Relaxed structures from a DFT study of Re on Ga's site in GaAlSb2 (P-4m2)

They can include metastable forms and reference structures, such as a clean host or a free molecule. Learned potentials proposed many of the starting structures, and made any amorphous part.

A periodic cell (Al12Ga11ReSb24, charge -4), relaxed in HSE06 with forces of up to 0.20 eV/Å left:
48
Lattice="-4.3383 -8.6766 -6.1288 4.3383 -8.6766 6.1288 -8.6766 4.3383 6.1288" pbc="T T T"
Al -6.44 -6.476 -3.103
Al -2.233 -6.46 -3.062
Al -2.192 -10.899 -3.047
Sb -6.498 -8.655 -1.558
Sb -2.126 -8.673 -1.588
Sb -6.41 -4.296 -1.553
Sb -2.19 -13.09 -1.524
Sb -2.087 -4.296 -1.516
Ga -8.614 -4.324 -0.051
Ga -8.649 -8.678 0.009
Ga -4.295 -8.687 -0.039
Ga -0.014 -8.688 0
Ga -4.266 -4.297 -0.005
Ga -0.07 -13.208 0.098
Ga 0.036 -4.191 0.112
Sb 0.015 -15.499 1.475
Sb -4.352 -10.867 1.488
Sb 0.014 -10.899 1.47
Sb -8.689 -6.496 1.534
Sb -4.351 -6.506 1.497
Sb -0.034 -6.481 1.476
Sb -4.307 -2.148 1.529
Sb 0.065 -1.919 1.506
Sb -8.705 -2.183 1.554
Al -2.158 -10.839 3.023
Al -2.09 -2.169 3.043
Al -6.5 -10.92 3.079
Al 2.144 -10.819 3.072
Al -6.522 -6.552 3.068
Al 2.113 -6.565 3.054
Al -2.195 -6.536 3.053
Al -6.499 -2.144 3.055
Sb -6.602 -8.723 4.603
Sb -2.266 -8.698 4.58
Sb 2.203 -8.685 4.606
Sb -2.197 -4.367 4.589
Sb -6.513 -4.342 4.579
Sb -6.505 0.003 4.621
Sb -6.501 -13.034 4.671
Ga -0.004 -8.704 6.034
Ga -4.42 -8.709 6.123
Ga -4.348 -4.378 6.141
Ga -0.021 -4.418 6.144
Sb 0.005 -6.577 7.662
Sb -4.347 -6.546 7.679
Sb -4.356 -2.19 7.665
Al -2.148 -6.478 9.22
Re -4.342 -4.381 12.067

A periodic cell (Al12Ga11ReSb24, charge -3, net moment 1 μB), relaxed in HSE06 with forces of up to 0.13 eV/Å left:
48
Lattice="-4.3383 -8.6766 -6.1288 4.3383 -8.6766 6.1288 -8.6766 4.3383 6.1288" pbc="T T T"
Al -2.225 -10.882 -3.062
Al -6.5 -6.474 -3.071
Al -2.237 -6.483 -3.069
Sb -6.521 -8.665 -1.554
Sb -2.149 -8.679 -1.561
Sb -2.176 -13.066 -1.543
Sb -6.465 -4.302 -1.518
Sb -2.12 -4.318 -1.531
Ga -4.325 -8.678 -0.04
Ga -0.022 -8.691 0.015
Ga -8.647 -4.33 -0.013
Ga -4.289 -4.312 -0.002
Ga -0.053 -13.172 0.084
Ga 0.012 -4.225 0.087
Sb -0.036 -15.431 1.517
Sb -4.34 -10.856 1.477
Sb 0.014 -10.891 1.499
Sb -8.704 -6.508 1.533
Sb -4.359 -6.512 1.507
Sb -0.014 -6.495 1.501
Sb -8.712 -2.172 1.541
Sb -4.332 -2.151 1.523
Sb -0.008 -1.965 1.513
Al -6.5 -10.866 3.034
Al -2.169 -10.841 3.039
Al 2.152 -10.806 3.09
Al 2.131 -6.589 3.086
Al -6.534 -6.541 3.071
Al -2.19 -6.541 3.052
Al -6.518 -2.157 3.054
Al -2.144 -2.187 3.062
Sb -6.413 -13.027 4.535
Sb -6.579 -8.713 4.601
Sb -2.209 -8.697 4.593
Sb -2.203 -4.377 4.594
Sb -6.528 -4.344 4.588
Sb -6.522 0.004 4.603
Sb 2.356 -8.696 4.676
Re -8.497 -13.031 6.014
Ga 0.075 -8.714 6.009
Ga -4.387 -8.701 6.107
Ga -4.36 -4.375 6.139
Ga -0.01 -4.398 6.122
Ga -4.339 -0.008 6.129
Sb 0.009 -6.576 7.623
Sb -4.361 -6.547 7.664
Sb -4.369 -2.186 7.655
Al -2.15 -6.514 9.164

A periodic cell (Al12Ga11ReSb24, charge +4, net moment 2 μB), relaxed in HSE06 with forces of up to 0.10 eV/Å left:
48
Lattice="-4.3383 -8.6766 -6.1288 4.3383 -8.6766 6.1288 -8.6766 4.3383 6.1288" pbc="T T T"
Al -6.535 -6.54 -3.07
Sb -2.186 -12.97 -1.518
Sb -6.496 -8.682 -1.503
Sb -2.16 -8.676 -1.494
Sb -6.52 -4.369 -1.545
Sb -2.192 -4.361 -1.533
Re -0.002 -17.33 0.016
Ga -4.327 -8.695 -0.014
Ga -8.653 -4.356 0.014
Ga -4.355 -4.358 -0.032
Sb 0.005 -15.164 1.499
Sb -8.673 -6.532 1.526
Sb -8.675 -2.175 1.508
Sb -4.355 -2.201 1.532
Sb -0.01 -2.158 1.478
Sb -4.33 -10.849 1.57
Sb 0.012 -10.828 1.57
Sb -4.329 -6.507 1.55
Sb 0.014 -6.508 1.564
Al -6.527 -10.818 3.041
Al -10.817 -6.478 3.047
Al -6.501 -6.506 3.038
Al -6.52 -2.188 3.037
Al -2.156 -10.849 3.068
Al -2.159 -6.506 3.054
Al -10.802 -2.197 3.054
Al -2.211 -2.152 3.052
Sb -6.543 -13.022 4.617
Sb -6.483 -8.662 4.598
Sb -2.159 -8.676 4.603
Sb -6.523 -4.338 4.611
Sb -2.164 -4.311 4.604
Sb -6.504 -0.025 4.587
Sb 2.181 -8.677 4.661
Ga -4.321 -8.666 6.106
Ga -8.656 -8.6 6.068
Ga -8.66 -4.336 6.14
Ga -4.345 -4.341 6.072
Ga -0.007 -4.326 6.109
Ga -8.671 -0.058 6.063
Ga -4.343 -0.024 6.086
Ga -0.057 -8.668 6.193
Sb -4.338 -6.497 7.641
Sb -4.343 -2.17 7.65
Sb -0.014 -6.477 7.681
Al -6.471 -6.538 9.179
Al -2.198 -6.549 9.172
Al -6.477 -2.128 9.19

A periodic cell (Al12Ga11ReSb24, net moment 2 μB), relaxed in HSE06:
48
Lattice="-4.3383 -8.6766 -6.1288 4.3383 -8.6766 6.1288 -8.6766 4.3383 6.1288" pbc="T T T"
Al -2.185 -10.847 -3.075
Al -6.55 -6.505 -3.022
Sb -2.165 -13.027 -1.546
Sb -6.518 -8.682 -1.515
Sb -2.166 -8.684 -1.534
Sb -6.519 -4.329 -1.511
Sb -2.173 -4.348 -1.536
Ga -0.002 -13.087 0.005
Ga -4.333 -8.676 -0.008
Ga 0 -8.69 0.002
Re -12.923 -4.337 -0.02
Ga -8.709 -4.348 -0.016
Ga -4.341 -4.345 0.006
Ga -0.006 -4.3 0.004
Sb -4.313 -10.852 1.501
Sb 0.022 -10.876 1.521
Sb -8.691 -6.516 1.518
Sb -4.34 -6.518 1.526
Sb 0.017 -6.509 1.524
Sb -8.696 -2.177 1.505
Sb -4.35 -2.178 1.528
Sb -0.063 -2.088 1.536
Sb -0.059 -15.284 1.562
Al -6.493 -10.834 3.007
Al -2.153 -10.858 3.059
Al -6.52 -6.524 3.059
Al -2.162 -6.526 3.057
Al -10.849 -2.183 3.056
Al -6.531 -2.179 3.053
Al -2.21 -2.182 3.102
Sb -6.518 -13.028 4.508
Sb -6.515 -8.704 4.583
Sb -2.136 -8.694 4.592
Sb 2.283 -8.708 4.64
Sb -2.175 -4.368 4.6
Sb -6.519 -4.349 4.585
Sb -6.521 -0.007 4.585
Ga -4.331 -8.698 6.095
Ga 0.058 -8.705 6.107
Ga -4.349 -4.362 6.115
Ga 0.006 -4.354 6.118
Ga -4.359 -0.008 6.126
Sb -4.332 -6.536 7.625
Sb 0.013 -6.532 7.627
Sb -4.341 -2.187 7.63
Al -2.157 -6.548 9.14
Al -6.475 -6.535 9.179
Al -6.482 -2.185 9.193

A periodic cell (Al12Ga11ReSb24), relaxed in HSE06 with forces of up to 0.14 eV/Å left:
48
Lattice="-4.3383 -8.6766 -6.1288 4.3383 -8.6766 6.1288 -8.6766 4.3383 6.1288" pbc="T T T"
Re -4.328 -8.687 -6.109
Al -6.511 -6.523 -3.07
Sb -2.169 -13.027 -1.541
Sb -6.512 -8.683 -1.53
Sb -2.168 -8.685 -1.528
Sb -6.519 -4.355 -1.535
Sb -2.181 -4.354 -1.541
Ga -4.339 -8.685 -0.001
Ga 0.003 -8.689 0.004
Ga -8.698 -4.356 -0.008
Ga -4.349 -4.35 0.001
Sb 0.002 -15.244 1.49
Sb -4.331 -10.861 1.524
Sb 0.021 -10.869 1.526
Sb -8.679 -6.523 1.519
Sb -4.331 -6.52 1.525
Sb 0.017 -6.516 1.529
Sb -8.675 -2.182 1.507
Sb -4.339 -2.178 1.518
Sb -0.002 -2.139 1.488
Al -10.839 -2.185 3.049
Al -6.515 -2.183 3.049
Al -6.512 -10.864 3.051
Al -2.156 -10.868 3.056
Al -10.845 -6.511 3.056
Al -6.51 -6.516 3.054
Al -2.159 -6.52 3.06
Al -2.175 -2.173 3.062
Sb -6.582 -13.029 4.632
Sb -6.501 -8.692 4.572
Sb -2.153 -8.698 4.582
Sb 2.244 -8.695 4.646
Sb -6.516 -4.349 4.584
Sb -2.165 -4.35 4.587
Sb -6.516 -0.016 4.578
Ga -8.667 -8.698 6.103
Ga -4.329 -8.696 6.104
Ga 0.014 -8.685 6.129
Ga -4.343 -4.35 6.11
Ga 0.003 -4.348 6.123
Ga -8.683 -0.009 6.106
Ga -4.353 -0.009 6.118
Sb -4.337 -6.525 7.625
Sb -4.339 -2.181 7.633
Sb -0.007 -6.51 7.654
Al -6.484 -6.529 9.188
Al -2.185 -6.521 9.184
Al -6.486 -2.181 9.192

A periodic cell (Al12Ga11ReSb24, charge -1, net moment 3 μB), relaxed in HSE06:
48
Lattice="-4.3383 -8.6766 -6.1288 4.3383 -8.6766 6.1288 -8.6766 4.3383 6.1288" pbc="T T T"
Al -6.503 -6.512 -3.056
Al -2.16 -10.868 -3.043
Al -2.158 -6.503 -3.049
Sb -2.158 -13.054 -1.535
Sb -6.514 -8.682 -1.524
Sb -2.152 -8.684 -1.534
Sb -6.48 -4.337 -1.53
Sb -2.134 -4.321 -1.533
Ga -0.016 -13.149 0.045
Ga -4.327 -8.682 -0.013
Ga -0.001 -8.689 0.008
Ga -8.667 -4.346 -0.032
Ga -4.309 -4.336 -0.01
Ga 0.012 -4.239 0.042
Sb -4.328 -10.858 1.502
Sb 0.004 -10.896 1.49
Sb -8.68 -6.512 1.52
Sb -4.342 -6.513 1.517
Sb -0.006 -6.485 1.49
Sb -8.681 -2.182 1.515
Sb -4.331 -2.172 1.521
Sb 0.009 -15.357 1.569
Sb 0.019 -2.031 1.564
Al -6.496 -10.869 3.041
Al 2.147 -6.526 3.042
Al -2.158 -10.859 3.05
Al -6.517 -6.531 3.064
Al -2.167 -6.525 3.051
Al -6.51 -2.169 3.055
Al -2.16 -2.175 3.072
Sb -6.489 -13.029 4.578
Sb -6.544 -8.71 4.59
Sb -2.2 -8.693 4.588
Sb 2.146 -8.691 4.567
Sb -2.179 -4.361 4.59
Sb -6.515 -4.348 4.587
Sb -6.513 -0.001 4.595
Ga -4.37 -8.694 6.111
Ga -0.008 -8.699 6.085
Ga -4.345 -4.361 6.124
Ga 0.004 -4.363 6.115
Ga -4.345 -0.012 6.134
Sb -4.335 -6.531 7.65
Sb 0.013 -6.537 7.633
Sb -4.346 -2.19 7.649
Al -6.518 -6.517 9.168
Al -2.147 -6.516 9.173
Re -4.347 -4.353 12.163

A periodic cell (Al12Ga11ReSb24, charge -1, net moment 1 μB), relaxed in HSE06 with forces of up to 0.11 eV/Å left:
48
Lattice="-4.3383 -8.6766 -6.1288 4.3383 -8.6766 6.1288 -8.6766 4.3383 6.1288" pbc="T T T"
Al -6.47 -6.524 -3.083
Sb -2.156 -13.059 -1.53
Sb -6.51 -8.682 -1.53
Sb -2.156 -8.684 -1.53
Sb -6.513 -4.355 -1.538
Sb -2.152 -4.323 -1.531
Ga -0.001 -13.116 0.019
Ga -4.332 -8.69 -0.005
Ga -0.001 -8.687 0.007
Ga -8.72 -4.354 -0.038
Ga -4.332 -4.339 -0.01
Ga 0.006 -4.268 0.021
Sb 0.063 -15.325 1.518
Sb -4.343 -10.865 1.524
Sb 0.003 -10.892 1.489
Sb -8.671 -6.514 1.522
Sb -4.333 -6.516 1.518
Sb -0.007 -6.488 1.489
Sb -8.663 -2.19 1.514
Sb -4.315 -2.169 1.516
Sb 0.067 -2.069 1.534
Al -2.157 -10.868 3.049
Al -6.494 -2.173 3.049
Al -6.515 -10.893 3.076
Al -10.819 -6.535 3.094
Al -6.508 -6.523 3.059
Al -2.16 -6.522 3.055
Al -10.819 -2.163 3.08
Al -2.131 -2.171 3.054
Sb 2.171 -8.684 4.532
Sb -6.523 -8.699 4.58
Sb -2.175 -8.698 4.585
Sb -2.168 -4.351 4.586
Sb -6.512 -4.346 4.585
Sb -6.513 -0.01 4.587
Sb -6.636 -13.032 4.674
Ga -4.349 -8.699 6.112
Ga 0.013 -8.68 6.104
Re 4.235 -8.7 6.099
Ga -4.341 -4.352 6.119
Ga 0.006 -4.359 6.121
Ga -4.345 -0.006 6.126
Sb -4.331 -6.527 7.637
Sb -4.339 -2.18 7.64
Sb 0.004 -6.519 7.66
Al -6.517 -6.528 9.156
Al -2.17 -6.497 9.205
Al -6.525 -2.173 9.152

A periodic cell (Al12Ga11ReSb24, charge +1, net moment 3 μB), relaxed in HSE06:
48
Lattice="-4.3383 -8.6766 -6.1288 4.3383 -8.6766 6.1288 -8.6766 4.3383 6.1288" pbc="T T T"
Al -6.525 -6.53 -3.095
Sb -2.196 -12.998 -1.555
Sb -6.44 -4.35 -1.575
Sb -2.154 -4.346 -1.572
Sb -6.494 -8.681 -1.544
Sb -2.173 -8.679 -1.544
Ga -8.651 -8.694 0.007
Ga -4.335 -8.679 -0.008
Ga -8.536 -4.355 0.021
Ga -4.303 -4.351 -0.022
Sb 0.001 -2.153 1.448
Sb -0.014 -15.201 1.458
Sb -4.341 -10.85 1.522
Sb 0.009 -10.834 1.536
Sb -8.643 -6.526 1.522
Sb -4.329 -6.509 1.505
Sb 0.02 -6.515 1.533
Sb -8.652 -2.17 1.512
Sb -4.347 -2.187 1.504
Al -10.831 -6.485 3.02
Al -2.17 -6.497 3.046
Al -10.832 -2.195 3.017
Al -2.179 -2.152 3.031
Al -6.501 -10.854 3.078
Al -2.172 -10.843 3.054
Al -6.483 -6.508 3.063
Al -6.497 -2.185 3.062
Sb -6.497 -8.68 4.591
Sb -2.223 -8.668 4.573
Sb -6.498 -4.344 4.597
Sb -2.173 -4.326 4.566
Sb -6.466 -0.011 4.585
Sb -6.406 -13.019 4.687
Sb 2.09 -8.671 4.712
Ga -4.354 -8.669 6.141
Ga -8.686 -8.633 6.06
Ga -8.672 -4.337 6.104
Ga -4.328 -4.337 6.118
Ga -0.02 -4.322 6.112
Ga -8.651 -0.041 6.054
Ga -0.128 -8.677 6.162
Sb -0.027 -6.483 7.645
Sb -4.328 -6.494 7.662
Sb -4.326 -2.189 7.664
Al -6.487 -6.492 9.201
Al -2.174 -6.505 9.211
Al -6.486 -2.169 9.207
Re -4.317 -4.333 12.179

A periodic cell (Al12Ga11ReSb24, charge +1, net moment 1 μB), relaxed in HSE06 with forces of up to 0.23 eV/Å left:
48
Lattice="-4.3383 -8.6766 -6.1288 4.3383 -8.6766 6.1288 -8.6766 4.3383 6.1288" pbc="T T T"
Re -4.342 -8.672 -6.113
Al -6.531 -6.525 -3.069
Sb -6.504 -4.344 -1.553
Sb -2.175 -4.34 -1.565
Sb -2.184 -13.011 -1.546
Sb -6.494 -8.682 -1.536
Sb -2.172 -8.68 -1.534
Ga -8.662 -8.681 -0.003
Ga -4.336 -8.679 0.001
Ga -8.663 -4.352 0
Ga -4.335 -4.351 -0.019
Sb -0.003 -15.201 1.482
Sb -4.34 -10.849 1.531
Sb 0.006 -10.838 1.535
Sb -8.652 -6.517 1.519
Sb -4.325 -6.51 1.512
Sb 0.011 -6.517 1.524
Sb -8.652 -2.174 1.509
Sb -4.334 -2.178 1.499
Sb 0.004 -2.158 1.468
Al -10.818 -6.493 3.046
Al -10.812 -2.192 3.04
Al -6.516 -10.83 3.061
Al -2.169 -10.846 3.061
Al -6.485 -6.502 3.057
Al -2.162 -6.505 3.052
Al -6.491 -2.184 3.054
Al -2.188 -2.157 3.053
Sb -6.578 -13.017 4.647
Sb -6.484 -8.672 4.589
Sb -2.154 -8.674 4.583
Sb 2.235 -8.674 4.642
Sb -6.501 -4.34 4.591
Sb -2.163 -4.334 4.573
Sb -6.481 -0.013 4.58
Ga -4.319 -8.679 6.126
Ga -0.009 -8.67 6.146
Ga -8.672 -8.644 6.074
Ga -8.668 -4.34 6.112
Ga -4.329 -4.331 6.109
Ga -0.012 -4.321 6.12
Ga -8.666 -0.034 6.065
Sb -4.323 -6.5 7.63
Sb -0.014 -6.485 7.65
Sb -4.324 -2.175 7.639
Al -6.477 -6.518 9.167
Al -2.184 -6.525 9.19
Al -6.48 -2.149 9.173

A periodic cell (Al12Ga11ReSb24, charge +2, net moment 2 μB), relaxed in DD-RSH-CAM:
48
Lattice="-4.3383 -8.6766 -6.1288 4.3383 -8.6766 6.1288 -8.6766 4.3383 6.1288" pbc="T T T"
Re -4.335 -8.665 -6.059
Al -6.539 -6.532 -3.06
Sb -2.189 -12.996 -1.538
Sb -6.491 -8.683 -1.53
Sb -2.183 -8.678 -1.523
Sb -6.533 -4.351 -1.548
Sb -2.205 -4.343 -1.549
Ga -4.351 -12.994 0.002
Ga -4.343 -8.68 0.02
Ga -8.673 -4.355 0.045
Ga -4.367 -4.356 0
Sb -0.008 -15.145 1.492
Sb -8.668 -6.534 1.534
Sb -4.332 -6.509 1.529
Sb -8.669 -2.16 1.521
Sb -4.344 -2.189 1.525
Sb -0.011 -2.197 1.477
Sb -4.344 -10.855 1.553
Sb 0.01 -10.826 1.562
Sb 0.018 -6.52 1.556
Al -2.172 -10.854 3.07
Al -6.535 -10.82 3.052
Al -10.829 -6.481 3.051
Al -6.494 -6.501 3.056
Al -2.167 -6.499 3.059
Al -10.82 -2.193 3.053
Al -6.508 -2.19 3.055
Al -2.199 -2.158 3.067
Sb -6.587 -13.016 4.643
Sb -6.47 -8.672 4.581
Sb -2.138 -8.674 4.575
Sb -6.508 -4.344 4.586
Sb -2.16 -4.335 4.577
Sb -6.49 -0.018 4.574
Sb 2.232 -8.671 4.665
Ga -8.658 -8.597 6.047
Ga -8.676 -0.071 6.043
Ga -4.305 -8.679 6.119
Ga -8.668 -4.334 6.111
Ga -4.335 -4.333 6.1
Ga -4.332 -0.004 6.117
Ga -0.028 -8.675 6.19
Sb -4.333 -6.499 7.629
Sb -4.334 -2.178 7.635
Sb -0.022 -6.474 7.672
Al -6.466 -6.53 9.181
Al -2.206 -6.54 9.184
Al -6.465 -2.132 9.186

A periodic cell (Al12Ga11ReSb24, charge +1, net moment 1 μB), relaxed in DD-RSH-CAM with forces of up to 0.12 eV/Å left:
48
Lattice="-4.3383 -8.6766 -6.1288 4.3383 -8.6766 6.1288 -8.6766 4.3383 6.1288" pbc="T T T"
Re -4.336 -8.672 -6.102
Al -6.523 -6.525 -3.071
Sb -6.512 -4.35 -1.55
Sb -2.177 -4.342 -1.564
Sb -2.174 -13.006 -1.548
Sb -6.492 -8.678 -1.537
Sb -2.173 -8.679 -1.536
Ga -4.34 -13.002 -0.005
Ga -4.335 -8.68 0.01
Ga -8.683 -4.349 -0.002
Ga -4.341 -4.346 -0.014
Sb 0.002 -15.213 1.486
Sb -4.336 -10.854 1.544
Sb 0.017 -10.842 1.539
Sb -8.66 -6.517 1.519
Sb -4.324 -6.506 1.521
Sb 0.022 -6.512 1.535
Sb -8.663 -2.168 1.506
Sb -4.335 -2.176 1.512
Sb 0.001 -2.143 1.474
Al -10.825 -6.491 3.045
Al -10.816 -2.19 3.043
Al -6.502 -2.18 3.045
Al -2.159 -10.852 3.065
Al -6.525 -10.835 3.053
Al -6.492 -6.502 3.05
Al -2.157 -6.508 3.054
Al -2.183 -2.155 3.055
Sb -6.588 -13.015 4.643
Sb -6.487 -8.676 4.572
Sb -2.143 -8.678 4.58
Sb 2.249 -8.678 4.649
Sb -6.507 -4.338 4.576
Sb -2.154 -4.334 4.567
Sb -6.495 -0.01 4.568
Ga -8.662 -8.655 6.079
Ga -4.318 -8.679 6.109
Ga 0.008 -8.672 6.145
Ga -8.668 -4.337 6.115
Ga -4.331 -4.334 6.095
Ga -8.671 -0.022 6.074
Ga -4.333 0 6.113
Sb -4.327 -6.502 7.625
Sb -4.332 -2.176 7.631
Sb -0.014 -6.488 7.661
Al -6.469 -6.52 9.174
Al -2.192 -6.52 9.184
Al -6.472 -2.152 9.184

A periodic cell (Al12Ga11ReSb24, charge -1, net moment 1 μB), relaxed in DD-RSH-CAM with forces of up to 0.12 eV/Å left:
48
Lattice="-4.3383 -8.6766 -6.1288 4.3383 -8.6766 6.1288 -8.6766 4.3383 6.1288" pbc="T T T"
Al -2.21 -10.86 -3.081
Al -2.206 -6.506 -3.081
Al -6.527 -6.497 -3.045
Sb -2.161 -13.034 -1.555
Sb -2.155 -8.682 -1.555
Sb -6.519 -8.678 -1.537
Sb -6.521 -4.328 -1.516
Sb -2.161 -4.345 -1.544
Ga -0.009 -13.108 0.023
Ga -4.326 -8.674 -0.026
Ga -0.006 -8.694 0.011
Re -12.904 -4.343 -0.024
Ga -8.715 -4.341 -0.018
Ga -4.332 -4.336 0
Ga -0.006 -4.286 0.024
Sb -0.053 -15.324 1.534
Sb 0.024 -10.887 1.524
Sb -4.318 -10.847 1.496
Sb -8.697 -6.512 1.528
Sb -4.341 -6.517 1.527
Sb 0.022 -6.506 1.528
Sb -8.704 -2.176 1.522
Sb -4.344 -2.171 1.532
Sb -0.054 -2.058 1.516
Al -6.489 -10.852 3.017
Al -2.157 -10.858 3.053
Al 2.183 -6.556 3.086
Al -6.522 -6.525 3.061
Al -2.161 -6.528 3.056
Al -6.528 -2.172 3.05
Al -2.181 -2.189 3.084
Sb -6.523 -13.025 4.52
Sb -6.525 -8.706 4.578
Sb -2.144 -8.696 4.587
Sb -2.183 -4.369 4.597
Sb -6.52 -4.346 4.582
Sb -6.526 -0.002 4.58
Sb 2.322 -8.708 4.67
Ga -4.34 -8.698 6.099
Ga 0.072 -8.703 6.086
Ga -4.352 -4.364 6.129
Ga 0.008 -4.363 6.117
Ga -4.355 -0.006 6.122
Sb -4.346 -6.541 7.646
Sb 0.01 -6.54 7.633
Sb -4.348 -2.181 7.644
Al -6.492 -6.505 9.206
Al -2.158 -6.527 9.151

A periodic cell (Al12Ga11ReSb24, charge +4), relaxed in DD-RSH-CAM:
48
Lattice="-4.3383 -8.6766 -6.1288 4.3383 -8.6766 6.1288 -8.6766 4.3383 6.1288" pbc="T T T"
Al -6.511 -6.55 -3.089
Sb -6.508 -4.376 -1.56
Sb -2.192 -12.977 -1.527
Sb -6.499 -8.675 -1.506
Sb -2.17 -8.653 -1.504
Sb -2.164 -4.332 -1.517
Re -0.017 -17.319 -0.009
Ga -4.345 -12.996 -0.013
Ga -4.335 -8.705 -0.003
Ga -8.648 -4.373 -0.008
Ga -4.345 -4.351 -0.031
Sb 0.035 -15.21 1.471
Sb -8.677 -6.526 1.549
Sb -8.668 -2.187 1.496
Sb -4.347 -2.186 1.538
Sb -0.024 -2.073 1.45
Sb -4.335 -10.855 1.585
Sb 0.008 -10.832 1.559
Sb -4.322 -6.498 1.556
Sb 0.012 -6.502 1.556
Al -6.535 -10.845 3.042
Al -6.493 -6.533 3.043
Al -10.798 -2.168 3.048
Al -6.525 -2.186 3.047
Al -2.151 -10.857 3.068
Al -10.83 -6.478 3.053
Al -2.152 -6.523 3.058
Al -2.199 -2.163 3.06
Sb -6.498 -8.692 4.6
Sb -2.168 -8.69 4.593
Sb -6.515 -4.344 4.601
Sb -2.158 -4.323 4.592
Sb -6.507 -0.012 4.586
Sb -6.585 -13.028 4.665
Sb 2.195 -8.685 4.696
Ga -4.329 -8.672 6.103
Ga -8.67 -8.626 6.084
Ga -8.659 -4.343 6.129
Ga -4.335 -4.34 6.074
Ga -8.655 -0.026 6.103
Ga -4.347 -0.02 6.09
Ga -0.067 -8.659 6.18
Sb -4.344 -6.497 7.639
Sb -0.008 -6.473 7.685
Sb -4.349 -2.168 7.656
Al -6.482 -6.518 9.17
Al -2.194 -6.541 9.159
Al -6.482 -2.138 9.195

A periodic cell (Al12Ga11ReSb24, charge -2, net moment 2 μB), relaxed in DD-RSH-CAM with forces of up to 0.11 eV/Å left:
48
Lattice="-4.3383 -8.6766 -6.1288 4.3383 -8.6766 6.1288 -8.6766 4.3383 6.1288" pbc="T T T"
Al -6.478 -6.488 -3.069
Al -2.19 -6.476 -3.055
Al -2.182 -10.868 -3.047
Sb -2.145 -8.669 -1.552
Sb -2.155 -13.051 -1.54
Sb -6.516 -8.662 -1.538
Sb -6.485 -4.319 -1.528
Sb -2.124 -4.306 -1.535
Ga -4.321 -8.667 -0.024
Ga -0.008 -8.676 0.016
Ga -8.685 -4.325 -0.036
Ga -4.304 -4.314 -0.011
Ga -0.023 -13.147 0.061
Ga 0.012 -4.217 0.064
Sb 0.01 -15.376 1.538
Sb 0.009 -10.887 1.496
Sb -4.332 -10.842 1.503
Sb -8.689 -6.494 1.53
Sb -4.343 -6.497 1.522
Sb -0.003 -6.471 1.5
Sb -8.693 -2.168 1.532
Sb -4.324 -2.155 1.536
Sb 0.024 -1.99 1.544
Al -2.157 -10.845 3.048
Al -6.49 -10.884 3.059
Al 2.151 -10.822 3.064
Al -6.521 -6.522 3.066
Al -2.168 -6.514 3.057
Al 2.145 -6.542 3.061
Al -6.511 -2.15 3.056
Al -2.133 -2.167 3.067
Sb -6.537 -13.019 4.617
Sb -6.556 -8.702 4.584
Sb -2.199 -8.683 4.588
Sb 2.2 -8.681 4.609
Sb -6.516 -4.334 4.584
Sb -2.187 -4.349 4.593
Sb -6.52 0.017 4.592
Ga -4.378 -8.682 6.114
Ga 0.015 -8.686 6.079
Ga -4.349 -4.355 6.14
Ga 0.006 -4.361 6.119
Ga -4.344 0.003 6.134
Sb 0.014 -6.532 7.648
Sb -4.343 -6.526 7.671
Sb -4.346 -2.173 7.664
Al -2.146 -6.479 9.19
Re -4.343 -4.344 12.186

A periodic cell (Al12Ga11ReSb24, charge -4), relaxed in DD-RSH-CAM:
48
Lattice="-4.3383 -8.6766 -6.1288 4.3383 -8.6766 6.1288 -8.6766 4.3383 6.1288" pbc="T T T"
Al -6.439 -6.475 -3.099
Al -2.234 -6.461 -3.059
Al -2.19 -10.9 -3.044
Sb -6.502 -8.656 -1.563
Sb -2.121 -8.674 -1.591
Sb -6.408 -4.292 -1.561
Sb -2.195 -13.095 -1.534
Sb -2.092 -4.291 -1.526
Ga -8.609 -4.324 -0.051
Ga -8.651 -8.679 0.011
Ga -4.295 -8.685 -0.042
Ga -0.01 -8.688 0.003
Ga -4.268 -4.295 -0.001
Ga -0.07 -13.204 0.09
Ga 0.036 -4.195 0.106
Sb 0.013 -15.491 1.479
Sb -4.353 -10.865 1.491
Sb 0.013 -10.902 1.477
Sb -8.689 -6.492 1.538
Sb -4.355 -6.507 1.502
Sb -0.04 -6.481 1.485
Sb -4.308 -2.143 1.538
Sb 0.067 -1.924 1.508
Sb -8.704 -2.19 1.564
Al -2.16 -10.837 3.02
Al -2.088 -2.17 3.043
Al -6.497 -10.923 3.078
Al 2.145 -10.811 3.071
Al -6.523 -6.552 3.068
Al 2.112 -6.57 3.051
Al -2.2 -6.534 3.054
Al -6.498 -2.147 3.057
Sb -6.597 -8.724 4.594
Sb -2.267 -8.698 4.571
Sb 2.195 -8.683 4.609
Sb -2.194 -4.367 4.581
Sb -6.513 -4.345 4.573
Sb -6.503 0.005 4.61
Sb -6.496 -13.037 4.667
Ga -0.013 -8.704 6.037
Ga -4.417 -8.712 6.127
Ga -4.347 -4.378 6.14
Ga -0.022 -4.42 6.146
Sb 0.009 -6.582 7.669
Sb -4.347 -6.545 7.684
Sb -4.353 -2.192 7.673
Al -2.147 -6.476 9.216
Re -4.339 -4.379 12.076
